DFT results

## an adlayer of CHC on Al-terminated Al3Ta(110), 1.4 nm² cell
optB88-vdW//rev-vdW-DF2 results
remark: not checked against measurements; the surface itself rearranges; lies above a mixture of thinner and denser layers in rev-vdW-DF2
average formation energy per adsorbate at a coverage of 5.7 nm⁻², relative to gas-phase CH₄ and H₂: 3.14 eV

## adlayer of OH on the Si termination of C54-structured TiSi₂(111), in-plane cell area 1.36 nm²
optB88-vdW//rev-vdW-DF2 results
remark: not checked against measurements; the surface itself rearranges; may be far too high, as forms that rebuild the surface were set aside
average formation energy per adsorbate at a coverage of 8.8 nm⁻², relative to gas-phase H₂O and H₂: -1.20 eV
average formation energy per adsorbate at a coverage of 11.0 nm⁻², relative to gas-phase H₂O and H₂: -1.17 eV
average formation energy per adsorbate at a coverage of 13.2 nm⁻², relative to gas-phase H₂O and H₂: -1.16 eV

## atomic H adlayer on the Mo/Si-terminated (110) surface of tetragonal MoSi₂, in-plane cell area 1.25 nm²
rev-vdW-DF2 results
remark: not checked against measurements; the surface itself rearranges
ΔEf per adsorbate at 16.8 nm^-2 vs. H₂(g), mean: -0.16 eV

## an adlayer of atomic Si on Co(0001), 0.85 nm² cell
r2SCAN+rVV10//rev-vdW-DF2 results
remark: not checked against measurements; lies above a mixture of thinner and denser layers in rev-vdW-DF2; its magnetic state may differ from rev-vdW-DF2's
average formation energy per adsorbate at a coverage of 4.7 nm⁻², relative to gas-phase SiH₄ and H₂: -0.58 eV
average formation energy per adsorbate at a coverage of 7.1 nm⁻², relative to gas-phase SiH₄ and H₂: -0.69 eV
average formation energy per adsorbate at a coverage of 9.4 nm⁻², relative to gas-phase SiH₄ and H₂: -0.70 eV

## an adlayer of SiF on Si-terminated TaSi2(10-12), 1.53 nm² cell
RPBE//rev-vdW-DF2 results
remark: not checked against measurements
mean energy of formation per adspecies at a surface density of 0.7 nm⁻², relative to HF(g), SiH₄(g) and H₂(g): -1.31 eV
mean energy of formation per adspecies at a surface density of 2.0 nm⁻², relative to HF(g), SiH₄(g) and H₂(g): -1.35 eV
mean energy of formation per adspecies at a surface density of 3.9 nm⁻², relative to HF(g), SiH₄(g) and H₂(g): -1.34 eV
mean energy of formation per adspecies at a surface density of 7.9 nm⁻², relative to HF(g), SiH₄(g) and H₂(g): -1.11 eV
mean energy of formation per adspecies at a surface density of 9.8 nm⁻², relative to HF(g), SiH₄(g) and H₂(g): -0.90 eV

## SiH* on Cu(111), in-plane cell area 0.9 nm²
rev-vdW-DF2 results
average formation energy per adsorbate at a coverage of 1.1 nm⁻², relative to gas-phase SiH₄ and H₂: -0.07 eV
average formation energy per adsorbate at a coverage of 4.4 nm⁻², relative to gas-phase SiH₄ and H₂: -0.48 eV
average formation energy per adsorbate at a coverage of 6.7 nm⁻², relative to gas-phase SiH₄ and H₂: -0.50 eV
average formation energy per adsorbate at a coverage of 8.9 nm⁻², relative to gas-phase SiH₄ and H₂: -0.44 eV
average formation energy per adsorbate at a coverage of 11.1 nm⁻², relative to gas-phase SiH₄ and H₂: -0.37 eV
average formation energy per adsorbate at a coverage of 13.3 nm⁻², relative to gas-phase SiH₄ and H₂: -0.23 eV

## adsorbed layer of P atoms on Si-terminated Mo₃Si(110), in-plane cell area 1.35 nm²
RPBE//rev-vdW-DF2 results
remark: not checked against measurements; at best metastable in rev-vdW-DF2
average formation energy per adsorbate at a coverage of 17.7 nm⁻², relative to gas-phase PH₃ and H₂: 0.07 eV
average formation energy per adsorbate at a coverage of 18.5 nm⁻², relative to gas-phase PH₃ and H₂: 0.13 eV

## SiCl* on Ni(111), in-plane cell area 0.85 nm²
rev-vdW-DF2 results
remark: not checked against measurements; at best metastable in rev-vdW-DF2; a forced packing, past saturation
mean energy of formation per adspecies at a surface density of 13.0 nm⁻², relative to SiH₄(g), HCl(g) and H₂(g): -1.02 eV

## adlayer of Me-amd on Al-terminated θ-CuAl2(001), 1.83 nm² cell, Me-amd: N,N'-dimethylacetamidinate
rev-vdW-DF2 results
remark: not checked against measurements; the surface itself rearranges; a forced packing, past saturation
mean energy of formation per adspecies at a surface density of 4.4 nm⁻², relative to CH₄(g), NH₃(g) and H₂(g): 3.62 eV

## O/CoSi₂(110) adlayer system with atomic O on the mixed Co/Si termination, in-plane cell area 1.21 nm²
RPBE//rev-vdW-DF2 results
remark: not checked against measurements; the surface itself rearranges; at best metastable in rev-vdW-DF2; lies above a mixture of thinner and denser layers in rev-vdW-DF2; the program warned about an electronic state; may be far too high, as forms that rebuild the surface were set aside
ΔEf per adsorbate at 18.1 nm^-2 vs. O₂(g), mean: -2.74 eV

## adlayer of RuCp on Ru(10-11), in-plane cell area 1.59 nm²
r2SCAN+rVV10//rev-vdW-DF2 results
remark: not checked against measurements; a forced packing, past saturation
integral formation energy per adsorbate at 5.0 nm⁻², Ru(s)/CH₄(g)/H₂(g) references: 5.95 eV

## an adlayer of Cp on Al/Ni-terminated NiAl(110), 0.94 nm² cell
rev-vdW-DF2 results
remark: not checked against measurements
average formation energy per adsorbate at a coverage of 1.1 nm⁻², relative to gas-phase CH₄ and H₂: 5.38 eV
average formation energy per adsorbate at a coverage of 2.1 nm⁻², relative to gas-phase CH₄ and H₂: 5.44 eV
average formation energy per adsorbate at a coverage of 3.2 nm⁻², relative to gas-phase CH₄ and H₂: 5.63 eV
average formation energy per adsorbate at a coverage of 4.3 nm⁻², relative to gas-phase CH₄ and H₂: 5.75 eV
average formation energy per adsorbate at a coverage of 5.3 nm⁻², relative to gas-phase CH₄ and H₂: 6.36 eV

## Si-terminated TiSi(210) (unit cell with b < c < a) with an adsorbed layer of CN, in-plane cell area 0.97 nm²
rev-vdW-DF2 results
remark: not checked against measurements
mean energy of formation per adspecies at a surface density of 9.2 nm⁻², relative to CH₄(g), NH₃(g) and H₂(g): 2.70 eV

## adsorbed layer of (CH₃)₃CN on Si-terminated Mo₅Si₃(110), in-plane cell area 1.68 nm²
RPBE//rev-vdW-DF2 results
remark: not checked against measurements
mean energy of formation per adspecies at a surface density of 0.6 nm⁻², relative to CH₄(g), NH₃(g) and H₂(g): 3.39 eV
mean energy of formation per adspecies at a surface density of 1.2 nm⁻², relative to CH₄(g), NH₃(g) and H₂(g): 3.41 eV
mean energy of formation per adspecies at a surface density of 1.8 nm⁻², relative to CH₄(g), NH₃(g) and H₂(g): 3.42 eV
mean energy of formation per adspecies at a surface density of 2.4 nm⁻², relative to CH₄(g), NH₃(g) and H₂(g): 3.47 eV
mean energy of formation per adspecies at a surface density of 3.0 nm⁻², relative to CH₄(g), NH₃(g) and H₂(g): 3.82 eV
mean energy of formation per adspecies at a surface density of 3.6 nm⁻², relative to CH₄(g), NH₃(g) and H₂(g): 4.12 eV

## atomic O overlayer on Si-terminated IrSi(011), with axes b < a < c, in-plane cell area 1.57 nm²
rev-vdW-DF2 results
remark: not checked against measurements; the surface itself rearranges; lies above a mixture of thinner and denser layers in rev-vdW-DF2
ΔEf per adsorbate at 5.1 nm^-2 vs. O₂(g), mean: -2.45 eV

## CHC* on Mo(111), in-plane cell area 1.2 nm²
RPBE//rev-vdW-DF2 results
average formation energy per adsorbate at a coverage of 10.0 nm⁻², relative to gas-phase CH₄ and H₂: 3.06 eV